Computed values

| crystal | space group | system | theory | result | measured |
|---|---|---|---|---|---|
| SnGe | F-43m | - | PBE | density of states at the Fermi energy 0.016 states/eV per atom | - |
| In2CS | P3m1, trigonal | - | rSCAN | average volume per atom 20.8 Å3/atom | - |
| WMo3 | Cmmm | -4.5% uniaxial strain along [010] | PBEsol | average volume per atom 15.2 Å3/atom | - |
| InB3P4 | P-43m, cubic | - | PBEsol | lowest zone-center optical phonon frequency (negative if imaginary) 126.3 cm-1 | - |
| TiZrBa2O6 | Amm2, orthorhombic | +1% [100] uniaxial strain, lateral dimensions fixed | PBE | direction-averaged hole mass m_h (harmonic mean) 1.380 m_e; strain energy 1.013 meV/atom; σ (uniaxial, tension positive) 2.517 GPa | - |
| pyrochlore lead pyrotantalate | - | - | PBE | ΔE_f -2.27 eV atom⁻¹ | - |
| ZnNSe3 | C2/m | at 1.5 GPa | PBE+D3(BJ) | unit cell dimension a 5.868 angstrom; lattice parameter b 10.13 angstrom; cell length c 6.670 angstrom; mass density 5.598 g/cm³; mean nearest-neighbour (NN) spacing 2.021 angstrom; shortest bond length from Zn to its first coordination sphere 2.602 angstrom | - |
| Ni3Co3Pt2 | P4mm, tetragonal | - | EAM (force field) | lowest zone-center optical phonon frequency (negative if imaginary) 91.63 cm-1 | - |
| GaIn2Sb3 | I-4m2, tetragonal | - | PET-OMat-S (machine-learned potential) | ΔE_f -0.11 eV atom⁻¹ | - |
| SnSi3 | P3m1, trigonal | - | GFN1-xTB (tight binding) | average volume per atom 24.1 Å3/atom | - |
| zinc-blende aluminum phosphide | - | -3% (110) biaxial strain, out-of-plane dimension fixed | PET-OMat-S (machine-learned potential) | lowest zone-center optical phonon frequency (negative if imaginary) 455.8 cm-1 | - |
| Zn3S2Se | P3m1, trigonal | - | r2SCAN | calculated smallest valence-to-conduction band gap at the same k-point 2.110 eV | - |
| Y2GaInN4 | I-4m2 | - | PBE | m_e* 0.21 m_e | - |
| RuO4 | C2/c | +1.5% biaxial strain in the (100) plane | HSEsol | calculated energy band gap 3.51 eV | - |
| MoSeTe | R3m | +1.5% shear strain between [1-100] and [0001] | LDA | direction-averaged hole mass m_h (harmonic mean) 1.058 m_e | - |
| NbTaCN | P3m1, trigonal | (0001) in-plane biaxial strain of +2.4% | PBEsol | unit cell dimension a 3.082 angstrom; cell length c 5.369 angstrom; mass density 11.28 g/cm³; mean nearest-neighbour (NN) spacing 2.219 angstrom; shortest bond length from Nb to its first coordination sphere 2.216 angstrom; maximum distance from Nb to its first-shell neighbors 2.249 angstrom | - |
| AlBN2 | P-6m2, hexagonal | - | rVV10 | average volume per atom 12.6 Å3/atom | - |
| Ga3Li | Pm-3m, cubic | - | r2SCAN | average volume per atom 16.2 Å3/atom | - |
| Ge4S2SeTe | Pm, monoclinic | Pm-type order, 67% pairs of dissimilar atoms | HSE06 | calculated energy band gap 0.94 eV | - |
| hexagonal yttrium orthoaluminate | P63/mmc, hexagonal | - | optB88-vdW | calculated energy band gap 3.72 eV | - |
| 3C-SiC | F-43m | +2% uniaxial strain along [110] | vdW-DF-cx | m_e* 0.30 m_e | unstrained SiC (3C, F-43m): electron mass 0.32 m_e (conductivity) |
| HfP2S6 | Fdd2 | +1% biaxial strain in the (001) plane | PET-MAD-S 1.6 (machine-learned potential) | average volume per atom 28.0 Å3/atom | - |
| half-Heusler PtTiGe | - | - | PBE | average volume per atom 18.0 Å3/atom | - |
| Mo2W2TiHf | Imm2, orthorhombic | (001) in-plane biaxial strain of +2% | PBEsol | calculated energy band gap 0.00 eV | - |